When ZrF4 (Cmme) is calculated with hybrid DFT (HSE06), the calculated energy gap is 6.51 eV.